We ran r2SCAN+rVV10 on the reaction [C6H5N]H* + GaMe3 → [C6H5N]GaMe2* + CH4 (GaMe3 = trimethylgallium) at a full inhibitor layer of aniline (bound by aniline → C6H6N* + ½ H2; 2.6 per nm²) on bare Mo(110) (1.54 nm² cell) and found that its reacting H-C distance at the transition state is 1.45 Å, its reacting Ga-N distance at the transition state is 2.08 Å, its reacting N-H distance at the transition state is 1.36 Å and its reacting Ga-C distance at the transition state is 2.24 Å.
When the recoil ejection of SiH2 from the surface of (100) face of Si0.5Ge0.5, 2×1 reconstructed and covered with one hydrogen per dimer atom, after gaining 0.8 HCl units per square nanometer (COM kick to SiH2 along the outward normal, E_recoil = 6.202 eV, 2 Si-Si bonds to slab, group's Si at depth 1.84 Å from topmost atom, A_cell = 1.22 nm², T = 0 K, one run) is calculated with r2SCAN molecular dynamics, the E_kin,⊥(SiH2) at t = 8.61 fs is 5.30 eV, the E_kin,⊥(SiH2) at t = 18.56 fs is 3.49 eV, the E_kin,⊥(SiH2) at t = 29.89 fs is 1.88 eV, the E_kin,⊥(SiH2) at t = 48.21 fs is 0.71 eV, the E_kin,⊥(SiH2) at t = 79.01 fs is 0.31 eV and the E_kin,⊥(SiH2) at t = 114.21 fs is 0.27 eV.